We ran HSE06 on r2SCAN geometries on the 96 O atoms in low-density a-InGaZnO4 model with ρ = 5.53 g·cm⁻³ (melt-quench model no. 1, without defects) (remark: such values missed their lab check; a learned potential made the glass) and found that its all-site mean magnitude of C_Q (e²qQ/h) for ¹⁷O is 3.89 MHz, its average magnitude of C_Q(¹⁷O) for the 51 O atoms bonded to 3 metals is 4.98 MHz and its average magnitude of C_Q(¹⁷O) for the 45 O atoms bonded to 4 metals is 2.65 MHz.